Li3Pt2Si (I41/amd) by r²SCAN -> states at the Fermi level per eV per atom of its element (Pt 5d) 0.19, states at the Fermi level per eV per atom of its element (Si 3p) 0.43